[r²SCAN] Pd7Se4 (space group P21212): plasma energy = 2.3 eV, root mean square Fermi speed = 0.29 ×10⁶ m/s, states of both spins at Fermi level = 0.44 per eV per atom, electron phonon coupling lambda = 0.40, transport electron phonon coupling = 0.41, phonon energy below which half of the transport coupling lies = 11 meV